| formula | method | result |
|---|---|---|
| Σ5(100) twist grain boundary in Ir with substitutional Cl at the expanded site | r2SCAN meta-GGA | E_seg per defect -1.63 eV; specific grain-boundary energy 0.729 J/m^2; volume expansion per unit boundary area 0.751 Å; area-specific resistance (ASR) 0.7301 fΩ m² |
| Sb_Si at the a-Ni₀.₅₀Si₀.₅₀/Si contact (plane 2, site 2, 4 Si neighbours, sample 4) | a tunnelling model on r²SCAN (VASP, relaxed) | base-10 logarithm of the contact resistivity in Ω·cm² -9.22 |
| B jump along Si(0)–Si(II)–O at a rough interface between Si(001) and SiO₂ (case 27, Si–Si distance 2.45 Å, Si–O–Si angle 142°) | PET-MAD (a learned potential) | hop reaction energy (EFS − EIS) -0.00891 eV; activation energy for migration 2.65 eV |
| C-doped a-Ti₀.₅₀(Si,Ge)0.50/Si₀.₅Ge₀.₅ contact (wide-cell sample 9, dopant on Ge site 5 in plane 2, with 3 Ge and 1 Si neighbors) | r²SCAN (VASP, relaxed) | ΔE_seg (bulk reference) 0.374 eV; ΔSBH for electrons 0.0262 eV; excess volume introduced by the dopant -14.4 Å3 |